Simulation summary

crystal, system, functional, remark, result
NH3 on clean GaN(10-10), "molecular adsorption, coverage 1.01 nm⁻²", rev-vdW-DF2//r2SCAN+rVV10, not checked against measurements, "E_slab+ads − E_slab − E_ads,free -1.50 eV"
bare Cu(111) surface, "reaction Ti(NMe2)4 → C8H23N4Ti* + H* (by C-H scission; Ti(NMe2)4 = tetrakis(dimethylamido)titanium), cell footprint 0.88 nm²", rev-vdW-DF2//r2SCAN+rVV10, r2SCAN+rVV10 missed its lab check on barriers; crowded by its periodic images, transition-state energy relative to the adsorbed state 0.91 eV; transition-state energy relative to the separated reactants -0.06 eV